{"compound": "NiAl", "space_group": "#221", "system": "bromine trapped by the nickel vacancy", "method": "PBEsol on rescaled r²SCAN geometries", "remark": "not checked against measurements; the small cell strains the interstitial, raising its energy", "common logarithm of the vacancy content per matrix atom that puts half of the Br in Br–vacancy complexes at 100 °C": -51.8, "common logarithm of the vacancy content per matrix atom that puts half of the Br in Br–vacancy complexes at 400 °C": -28.7, "common logarithm of the vacancy content per matrix atom that puts half of the Br in Br–vacancy complexes at 800 °C": -18.0}
{"compound": "CuAl₂", "space_group": "#140", "system": "bromine trapped by the copper vacancy", "method": "r2SCAN", "remark": "not checked against measurements; the small cell strains the interstitial, raising its energy", "common logarithm of the vacancy content per matrix atom that puts half of the Br in Br–vacancy complexes at 100 °C": -17.6, "common logarithm of the vacancy content per matrix atom that puts half of the Br in Br–vacancy complexes at 400 °C": -10.5, "common logarithm of the vacancy content per matrix atom that puts half of the Br in Br–vacancy complexes at 800 °C": -7.3}